{"formula": "NiCr5S8", "sg": "P-1", "xc": "DFT-r2SCAN", "saturation magnetisation μ_0M_s [T]": 0.70, "spin polarization P at the Fermi energy [%]": 100}
{"formula": "Ba8Nb7O24", "sg": "P3m1", "xc": "DFT-r2SCAN", "saturation magnetisation μ_0M_s [T]": 0.008, "spin polarization P at the Fermi energy [%]": 16}
{"formula": "GaMgSc3", "sg": "Cmcm, no. 63", "xc": "DFT-r2SCAN", "saturation magnetisation μ_0M_s [T]": 0.091, "spin polarization P at the Fermi energy [%]": -8}
{"formula": "Fe3Ni6Ge", "sg": "P21/m", "xc": "DFT-r2SCAN", "saturation magnetisation μ_0M_s [T]": 1.25, "spin polarization P at the Fermi energy [%]": -53}
{"formula": "Cu2UCeAs2O2", "sg": "P4mm, no. 99", "xc": "DFT-r2SCAN", "saturation magnetisation μ_0M_s [T]": 0.21, "spin polarization P at the Fermi energy [%]": 76}
{"formula": "Co2Fe3SnP6O24", "sg": "P1, no. 1", "xc": "r2SCAN+U", "saturation magnetisation μ_0M_s [T]": 0.053, "spin polarization P at the Fermi energy [%]": -93}
{"formula": "Mg(VO)2(PO4)2·4H2O", "sg": "I4/m, no. 87", "xc": "r2SCAN+U", "saturation magnetisation μ_0M_s [T]": 0.089}
{"formula": "VSnTlCl6", "sg": "P312, no. 149", "xc": "r2SCAN+U+rVV10", "saturation magnetisation μ_0M_s [T]": 0.088}
{"formula": "Ni15Co4Ge", "sg": "P4/mmm, no. 123", "xc": "DFT-r2SCAN", "saturation magnetisation μ_0M_s [T]": 0.97, "spin polarization P at the Fermi energy [%]": -70}
{"formula": "NpCa2K3O6", "sg": "C2/m, no. 12", "xc": "r2SCAN+U", "saturation magnetisation μ_0M_s [T]": 0.12}
{"formula": "Ir2Ni2Co3", "sg": "C2/m, no. 12", "xc": "DFT-r2SCAN", "saturation magnetisation μ_0M_s [T]": 1.28, "spin polarization P at the Fermi energy [%]": -60}
{"formula": "UCeRb2S4", "sg": "P2/m, no. 10", "xc": "r2SCAN+rVV10", "saturation magnetisation μ_0M_s [T]": 0.20}
{"formula": "Pt12FeMn3", "sg": "P4/mmm, no. 123", "xc": "DFT-r2SCAN", "saturation magnetisation μ_0M_s [T]": 0.91, "spin polarization P at the Fermi energy [%]": 24}
{"formula": "PuUNa2Se4", "sg": "P2/m, no. 10", "xc": "r2SCAN+rVV10", "saturation magnetisation μ_0M_s [T]": 0.44, "spin polarization P at the Fermi energy [%]": 100}
{"formula": "NpBr4", "sg": "P2/c, no. 13", "xc": "r2SCAN+rVV10", "saturation magnetisation μ_0M_s [T]": 0.20}
{"formula": "Ni2CaO4", "sg": "Cmcm, no. 63", "xc": "r2SCAN+U", "saturation magnetisation μ_0M_s [T]": 0.33, "spin polarization P at the Fermi energy [%]": 100}
{"formula": "TaNaRbBr6", "sg": "P-31c, no. 163", "xc": "r2SCAN+rVV10", "saturation magnetisation μ_0M_s [T]": 0.037}
{"formula": "Cu3Fr4F10", "sg": "C2/m, no. 12", "xc": "DFT-r2SCAN", "saturation magnetisation μ_0M_s [T]": 0.11}
{"formula": "La4Co3O10", "sg": "P21/c", "xc": "r2SCAN+U", "saturation magnetisation μ_0M_s [T]": 0.28, "spin polarization P at the Fermi energy [%]": 100}
{"formula": "MnCu2Cs3Cl9", "sg": "P-3m1, no. 164", "xc": "r2SCAN+U+rVV10", "saturation magnetisation μ_0M_s [T]": 0.096, "spin polarization P at the Fermi energy [%]": 100}
{"formula": "Gd2GeO5", "sg": "Pnma, no. 62", "xc": "DFT-r2SCAN", "saturation magnetisation μ_0M_s [T]": 0.38}
{"formula": "LiPa9O20", "sg": "P-1", "xc": "DFT-r2SCAN", "saturation magnetisation μ_0M_s [T]": 0.17, "spin polarization P at the Fermi energy [%]": 100}
{"formula": "SnMg2AgSe4", "sg": "I-42m, no. 121", "xc": "r2SCAN+rVV10", "saturation magnetisation μ_0M_s [T]": 0.041, "spin polarization P at the Fermi energy [%]": 14}
{"formula": "SnNiZr4", "sg": "P4/mcc, no. 124", "xc": "DFT-r2SCAN", "saturation magnetisation μ_0M_s [T]": 0.009, "spin polarization P at the Fermi energy [%]": 0.0}